Computed values

crystal  space group  case  theory  remark  semilocal electron affinity [eV]  semilocal ionisation energy [eV]
Tl2PbW2O8  R-3m  (0001) surface  r2SCAN+rVV10  the crystal distorts in a learned potential  1.89  5.70